First-principles data

compound, case, functional, result
gaseous Si(SiH3)⁻, "triplet, anion of: (silyl)silicon", ωB97X-D3(BJ), Hirshfeld charge on the central silicon -0.59 e; summed Hirshfeld charge of the atoms in the silyl ligand -0.41 e; Hirshfeld spin population on the central Si atom 1.66; integrated Hirshfeld spin density on the silyl group 0.34
gaseous SiH2(SiMe3)⁺, "singlet, cation of: dihydrido(trimethylsilyl)silicon", ωB97X-D3(BJ), Hirshfeld charge on the central silicon 0.61 e; partial charge (Hirshfeld) per terminal H on the central Si -0.01 e; Hirshfeld charge on the trimethylsilyl ligand 0.41 e
gaseous SiF2(OSiH3), name: difluoro(siloxo)silicon, ωB97X-D3(BJ), Hirshfeld charge on the central silicon 0.52 e; Hirshfeld partial charge on each fluorine atom -0.19 e; Hirshfeld charge on the siloxo ligand -0.13 e; Hirshfeld spin population on the central Si atom 0.76; Hirshfeld atomic spin population of each F 0.07; Hirshfeld spin population on the siloxo ligand 0.10
gaseous Si(SiMe3)F2, name: difluoro(trimethylsilyl)silicon, ωB97X-D3(BJ), Hirshfeld charge on the central silicon 0.29 e; Hirshfeld charge on the trimethylsilyl ligand 0.13 e; Hirshfeld partial charge on each fluorine atom -0.21 e; Hirshfeld spin population on the central Si atom 0.69; Hirshfeld spin population on the trimethylsilyl ligand 0.20; Hirshfeld atomic spin population of each F 0.06
gaseous SiH(NSi2H6), name: (disilylamido)hydridosilicon, ωB97X-D3(BJ), Hirshfeld charge on the central silicon 0.23 e; Hirshfeld partial charge on the terminal hydrogen bound to the central silicon -0.10 e; Hirshfeld charge on the disilylamido ligand -0.14 e
gaseous Si(SiH3)F2⁺, "singlet, cation of: difluoro(silyl)silicon", ωB97X-D3(BJ), Hirshfeld charge on the central silicon 0.78 e; summed Hirshfeld charge of the atoms in the silyl ligand 0.42 e; Hirshfeld partial charge on each fluorine atom -0.10 e
gaseous Si(SiCl3)Cl⁺, "doublet, cation of: chloro(trichlorosilyl)silicon", ωB97X-D3(BJ), Hirshfeld charge on the central silicon 0.51 e; Hirshfeld charge on the trichlorosilyl ligand 0.41 e; Hirshfeld partial charge on the terminal chlorine bound to the central silicon 0.08 e; Hirshfeld spin population on the central Si atom 0.59; Hirshfeld spin population on the trichlorosilyl ligand 0.31; Hirshfeld spin population on the terminal Cl atom bonded to the central Si 0.10
gaseous i-Si4H10⁺, "doublet, cation of: isotetrasilane", ωB97X-D3(BJ), Hirshfeld charge on the central silicon 0.22 e; Hirshfeld partial charge on the terminal hydrogen bound to the central silicon -0.02 e; least positive Hirshfeld charge on one silyl ligand 0.20 e; most positive Hirshfeld charge on one silyl ligand 0.30 e; Hirshfeld spin population on the central Si atom 0.41; Hirshfeld spin population on the terminal H atom bonded to the central Si 0.01
gaseous Si(SiH3)F, name: fluoro(silyl)silicon, ωB97X-D3(BJ), Hirshfeld charge on the central silicon 0.26 e; summed Hirshfeld charge of the atoms in the silyl ligand -0.06 e; F Hirshfeld charge -0.20 e
gaseous Si(SiH3)F3⁺, "doublet, cation of: trifluoro(silyl)silane", ωB97X-D3(BJ), Hirshfeld charge on the central silicon 0.75 e; summed Hirshfeld charge of the atoms in the silyl ligand 0.56 e; Hirshfeld partial charge on each fluorine atom -0.10 e; Hirshfeld spin population on the central Si atom 0.35; integrated Hirshfeld spin density on the silyl group 0.48; Hirshfeld atomic spin population of each F 0.06
gaseous SiMe2(NHSiMe3)⁺, "singlet, cation of: dimethyl(trimethylsilylamido)silicon", ωB97X-D3(BJ), Hirshfeld charge on the central silicon 0.66 e; net Hirshfeld charge of each methyl (CH3) ligand 0.08 e; Hirshfeld charge on the trimethylsilylamido ligand 0.18 e